Simulation summary

CoPt3Ni2 (C2/m); PBEsol; computed VBM–CBM gap: 0.0 eV
D019 MoCo3 (P6_3/mmc); LDA; DOS within ~0.4 eV of EF: 1.014 states/eV per atom; spin polarization around the Fermi energy: -1.67 %; maximum spin magnetic moment on a single atom: 0.197 μB
Mn5Fe2Ni3 (Cmmm), (110)-oriented surface, t_film = 9.3 Å; r²SCAN (remark: doubtful: this method may have relaxed the cell to another structure than the given one); surface energy: 2.3 J/m²
YPtAg2 (I4/mmm), (100)-oriented surface, t_film = 6.0 Å; WC; computed VBM–CBM gap: 0.0 eV
cupric tungstate (CuWO4) (P2_1/c), (001)-oriented surface, t_film = 5.3 Å; N12 (remark: not the ground state; doubtful: it includes the strain energy of another functional's geometry); surface energy: 0.2 J/m²
Cu2ZrS3 (C2/m), (100)-oriented surface, t_film = 9.1 Å; r²SCAN+D3(BJ)-ATM; ionization potential: 5.1 eV
CsCuCdS2 (Cmme); r²SCAN; θD from the mean sound velocity: 160.1 K
SrMnTeO6 (P312), neutral strontium self-interstitial, 27-atom supercell; mTASK; total spin moment per cell: 11 μB; maximum spin magnetic moment on a single atom: 3.884 μB
LaPdAuIn (R3m); HSE06; DOS within ~0.2 eV of EF: 0.544 states/eV per atom; mean magnitude of the group velocity on the Fermi surface: 5.860 10⁵ m/s
PdSeS (P3m1); rVV10; DOS within ~0.4 eV of EF: 0.393 states/eV per atom; mixing energy relative to PdSe2 and PdS2 in the P-3m1 structure: 3.636 meV per atom
MoPt3 (P4/mmm), rhenium-on-molybdenum substitution, 1 out of 9; OFR2; DOS within ~0.4 eV of EF: 0.810 states/eV per atom
ScCu5Ga7 (Cm), zinc-on-gallium substitution (next to 4 Cu, 9 Ga and 1 Sc), 1 out of 14; HSE06; DOS within ~0.4 eV of EF: 0.211 states/eV per atom
Hf3S2Se2Te2 (C2); r²SCAN+D3(BJ); cell volume per atom: 27 Å³/atom
Y4SiPTe2 (P2/m); HSE06; computed VBM–CBM gap: 0.0 eV
La2MnReIn10 (I4/mmm); SevenNet-0 (machine-learned potential); shear modulus (VRH average): 19.59 GPa; Young's modulus (Voigt–Reuss–Hill average): 52.26 GPa; highest phonon frequency at q = 0 for the cell used in the calculation: 156.3 cm-1; mixing energy relative to LaMnIn5 and LaReIn5 in the P4/mmm structure: 0.849 meV per atom; Poisson's ratio νH in the Hill approximation: 0.334; polycrystalline longitudinal sound velocity: 3.142 km/s
pyrite-type plumbic oxide, (001)-oriented surface, t_film = 10.8 Å; PBEsol+D3(BJ); ionization potential: 7.4 eV